First-principles data

## trigonal ordered GeTe0.25Se1.75 (P3m1, no. 156)
PBEsol results
remark: doubtful: the cell and its end members may not have kept one structure
E_mix (ref. GeTe2 and GeSe2, both P-3m1): 14.18 meV atom⁻¹

## trigonal GeSeTe (P3m1, no. 156)
LDA results
remark: doubtful: the cell and its end members may not have kept one structure
E_mix (ref. GeTe2 and GeSe2, both P-3m1): 38.20 meV atom⁻¹